Calculated properties

When an added S atom (bonded to 2 Si at 2.12 Å with an angle of 114°; 1.9 Å into the Si from the interface) at a regular Si-Si bond with added S (charge 0; 1.5 Å into the Si from the interface) in a stack of (001)Si/SiO2 structure (model no. 3) is calculated with HSE06 (remark: one small model of the interface), the intrinsic-atomic-orbital (IAO) charge of S (ground state) is -0.45 e.